First-principles data

diffusion of the pair of substitutional C and a vacancy on Si sites along the Σ5 (310)[001] symmetric tilt grain boundary in fluorite CoSi2 | RPBE (remark: not checked against measurements; not relaxed in its magnetic state) | segregation energy from the same defect in bulk CoSi2 (negative if bound) -2.44 eV